DFT results

Substitutional Sn on the Mo site in Mo₂GaC MAX phase (1 out of 16) was studied in r2SCAN meta-GGA, where its substitution energy equals 3.44 eV.
Within mBEEF, substitutional Ir on the Ga site (site 1 of 2) in monoclinic gallium sesquiselenide (1 out of 12) (remark: doubtful: it includes the strain energy of another functional's geometry) is found to have a substitution energy of 3.42 eV.